Computed values

[DFT (r2SCAN)] Dy₃S₄ [I4̄3d] (remark: 4f moments left out): net magnetic moment μ = 0.00 μ_B/atom
[DFT (r2SCAN)] Hg₂Tl [P6₂22]: net magnetic moment μ = 0.00 μ_B/atom